Calculated properties

Q: What does DFT (PBEsol) give for the Ni<sub>Co</sub> defect in Sc<sub>2</sub>CoAl<sub>3</sub> (P6<sub>3</sub>/mmc, no. 194) (25% Ni)?
A: The electronic DOS in a window of about ±0.4 eV centered on the Fermi energy is 0.786 states/eV per atom.

Q: What does HSE06 hybrid DFT give for W<sub>4</sub>Re<sub>3</sub>MoSn<sub>4</sub> (Amm2, no. 38)?
A: The electronic DOS in a window of about ±0.4 eV centered on the Fermi energy is 0.307 states/eV per atom.

Task: estimate the HSE06 hybrid DFT result for Ca<sub>3</sub>MgN (Pm-3m, no. 221).
Answer: electronic DOS in a window of about ±0.4 eV centered on the Fermi energy 0.500 states/eV per atom

Q: What does r²SCAN+rVV10 give for FeCo<sub>2</sub>PtNi<sub>4</sub> (P4/mmm, no. 123)?
A: The electronic DOS in a window of about ±0.4 eV centered on the Fermi energy is 0.725 states/eV per atom, the spin polarization near E<sub>F</sub> is -62.88 % and the maximum local spin moment is 3.149 Bohr magnetons.

Q: What does r²SCAN+SOC give for Sr<sub>4</sub>Cu<sub>3</sub>Ga (Pmm2, no. 25)?
A: The electronic DOS in a window of about ±0.4 eV centered on the Fermi energy is 0.649 states/eV per atom.

Q: What does GFN1-xTB (tight binding) give for SnSi<sub>2</sub>Ge<sub>3</sub>C<sub>2</sub> (Pmm2, no. 25)?
A: The electronic DOS in a window of about ±0.4 eV centered on the Fermi energy is 0.333 states/eV per atom.

Task: estimate the r²SCAN-L result for a neutral Ba vacancy in BaAuZn2Ge (I4mm) (25-atom cell).
Answer: electronic DOS in a window of about ±0.4 eV centered on the Fermi energy 0.380 states/eV per atom

Q: What does HSE06 hybrid DFT give for the Zr<sub>W</sub> defect in V<sub>6</sub>WGe (Pm-3, no. 200) (1 in 4)?
A: The electronic DOS in a window of about ±0.4 eV centered on the Fermi energy is 0.580 states/eV per atom.

Q: What does r2SCAN meta-GGA give for Sr2La6Li3Mg (I4mm)?
A: The electronic DOS in a window of about ±0.4 eV centered on the Fermi energy is 1.408 states/eV per atom and the alloy formation enthalpy from the P4/mmm parent compounds SrLa<sub>3</sub>Mg<sub>2</sub> and SrLa<sub>3</sub>Li<sub>2</sub> is 0.830 meV atom⁻¹.

Task: estimate the GFN1-xTB (tight binding) result for the B<sub>O</sub> defect in anti-CdI2-type Ti<sub>2</sub>O (P-3m1, no. 164) (1 in 9).
Answer: electronic DOS in a window of about ±0.4 eV centered on the Fermi energy 2.551 states/eV per atom

Task: estimate the HSE06 hybrid DFT result for Cd substituting for Pd in Y2Pd2In (P4/mbm) (1 in 12).
Answer: electronic DOS in a window of about ±0.4 eV centered on the Fermi energy 0.465 states/eV per atom

Q: What does DFT (PBEsol) give for the Fe<sub>Ge</sub> defect in Cu2Sb-type MnAlGe (P4/nmm, no. 129) (1 in 8)?
A: The electronic DOS in a window of about ±0.4 eV centered on the Fermi energy is 0.513 states/eV per atom, the spin polarization near E<sub>F</sub> is -7.92 %, the total magnetic moment per cell is 15.05 Bohr magnetons and the maximum local spin moment is 2.004 Bohr magnetons.

Task: estimate the DFT-LDA result for the Al<sub>Mo</sub><sup>0</sup> defect in Mo<sub>2</sub>Al (P-3m1, no. 164) (27-atom cell).
Answer: electronic DOS in a window of about ±0.4 eV centered on the Fermi energy 0.490 states/eV per atom

Q: What does r²SCAN+SOC give for HfPt<sub>6</sub>Ag (P4/mmm, no. 123)?
A: The electronic DOS in a window of about ±0.4 eV centered on the Fermi energy is 0.764 states/eV per atom.

Task: estimate the HSE06 hybrid DFT result for the Al<sub>Sn</sub><sup>0</sup> defect in Ti<sub>2</sub>AlSn (P4/mmm, no. 123) (32-atom cell).
Answer: electronic DOS in a window of about ±0.4 eV centered on the Fermi energy 0.485 states/eV per atom

Q: What does r2SCAN meta-GGA give for HfGaAl<sub>2</sub> (Fmmm, no. 69)?
A: The electronic DOS in a window of about ±0.4 eV centered on the Fermi energy is 0.279 states/eV per atom.